- MnF3 (manganese trifluoride) in C2/c: r²SCAN+U calculated direct gap E_g^dir 0.65 eV